With MACE-MPA-0 (machine-learned potential), we obtain for Be4S3O (Amm2) (remark: doubtful: the cell and its end members may not have kept one structure) an alloy formation enthalpy from the P42/mnm parent compounds BeO and BeS of 181.6 meV per atom.